DFT results

formula  space group  case  method  remark  result
bare W(110)  -  H2O adsorbed on a full inhibitor layer of butanal (bound by butanal → C4H7O* + ½ H2; 4.0 per nm²), 1.48 nm² cell  transition-state theory on rev-vdW-DF2//r2SCAN+rVV10  r2SCAN+rVV10 missed its lab check on layers' densities and losses  activation energy of non-dissociative desorption at 250 °C (Arrhenius) 0.54 eV; log10 of the rate coefficient for molecular desorption in s⁻¹ at 150 °C 10.8; log10 of the rate coefficient for molecular desorption in s⁻¹ at 250 °C 12.1; log10 of the rate coefficient for molecular desorption in s⁻¹ at 350 °C 12.9
zinc-blende SiGe  F-43m  Ga on Si's site next to interstitial H, an ordered alloy, in its lowest form at each charge  HSE06  the pair may not be bound; not checked against measurements  ΔE<sub>f</sub> (q = -2, E<sub>F</sub> = E<sub>VBM</sub>) at a hydrostatic volume change ΔV/V<sub>0</sub> = -1.5% 47 meV; ΔE<sub>f</sub> (q = -2, E<sub>F</sub> = E<sub>VBM</sub>) at a hydrostatic volume change ΔV/V<sub>0</sub> = +1.5% -51 meV; ΔE<sub>form</sub> (-1% strain, uniaxial stress ∥ [110], q = -2, E<sub>F</sub> at VBM, most stable orientation) -134 meV
rutile stannic oxide  -  molybdenum dopant on a tin site  G0W0@r2SCAN + r2SCAN relaxation energies  less sure for a partly filled d or f shell; the host's gap may be too narrow; not converged with the cell's size; not checked against measurements  (2+/+) charge transition level above the VBM 1.38 eV
reaction Ru(PhEt)(chd)* → Ru(PhEt)* + chd* on Ru(0001) precovered with 5.0 O per nm²  -  1.59 nm² cell, PhEt: ethylbenzene, chd: 1,3-cyclohexadiene  harmonic transition-state theory on r2SCAN+rVV10//rev-vdW-DF2  the same calculation in rev-vdW-DF2 missed its lab check on clean surfaces' barriers; DFT didn't follow the whole path; may be too fast, as any rise to the separated fragments isn't counted  base-10 logarithm of the forward reaction rate constant in s⁻¹ at 200 °C -27.1; base-10 logarithm of the forward reaction rate constant in s⁻¹ at 300 °C -19.9; base-10 logarithm of the forward reaction rate constant in s⁻¹ at 400 °C -14.8; log10 of the reactive sticking coefficient at 300 °C, neglecting site blocking by the layer -18.8
the aqueous oxidation of the Ge-H bond of GeH(SiH3)F-H (a cluster model of SiGe) by peracetic acid  -  3 further explicit waters, etchant at 1 mol/L, an alternative to the lowest path found, one-step oxidation  r2SCAN-D4/SMD//B3LYP-D4  this method missed its lab check; ωB97M-V's barriers for Ge and SiGe are far above those from measured etch rates  ΔG‡(25 °C, largest rise from reactants or any earlier minimum) 64.4 kJ mol⁻¹
4H-silicon carbide  -  defect pair of an interstitial oxygen atom and an interstitial oxygen atom, 4H polytype, charge +1, spin 1/2, about Cs symmetry, nucleus: Si with 4 C at 1.81 to 1.89 Å, 1.81 Å from the atom with the most spin, mean of 2 alike  HSE06  this charge is never the stable one  atomic spin population (Voronoi partitioning) 0.006 electrons; s-orbital spin population in the atom's PAW sphere -0.003 electrons; p-projected spin magnetization within the atom's PAW sphere -0.011 electrons; d-orbital spin population in the atom's PAW sphere 0.011 electrons
Si(111), with one H on each top Si atom, then modified (H replaced by Br: 0.9 per nm²)  -  recoil ejection of Br from the surface, kick along the outward normal to the Br atom, which has 1 Br-Si bond to the surface and is outermost, 1.15 nm² cell at 0 K, one trajectory after a recoil of 4.775 eV  r2SCAN molecular dynamics  -  change in potential energy ΔU at t = 16.19 fs 0.79 eV; change in potential energy ΔU at t = 33.79 fs 1.75 eV; change in potential energy ΔU at t = 55.79 fs 2.73 eV; change in potential energy ΔU at t = 82.19 fs 3.56 eV; change in potential energy ΔU at t = 115.19 fs 3.86 eV
metallic rhodium  Fm-3m  intrinsic-type stacking fault on the (111) plane, 2% biaxial compressive strain in the plane  r2SCAN  not checked against measurements  planar fault energy 263 mJ/m²